Computed values

B3LYP-D4/C-PCM run on TS1 structure for attack of HF on Ga(OH)2(H2O)-AsH2 (a molecular model of GaAs) leading to Ga–As cleavage in water, 1 further explicit water, etchant at 1 mol/L, a path on which the metal first binds the new group; at this point: Ga-F forms and 2 H transfers finished: length of the Ga–As bond to the leaving group = 2.432 Å, imaginary frequency (absolute value) = 236 cm-1, Ga···F distance for the bond being formed = 2.300 Å, forming bond–leaving group bond angle = 90 °
HSE06 hybrid DFT run on monoclinic HfO2, H–In complex (H_i–In_Hf), most stable configuration of each charge state (remark: the supercell may bias an open shell's anisotropy; not checked against measurements) finished: minimum principal component of the elastic dipole tensor, charge state +1, Fermi level at the valence band maximum (positive for expansion) = 2.9 eV, intermediate principal component of the defect elastic dipole in charge state +1, Fermi energy at the valence-band maximum, positive for a defect that expands the host = 8.9 eV, largest elastic dipole eigenvalue at charge +1, Fermi energy at the valence-band maximum (positive if the lattice expands) = 9.5 eV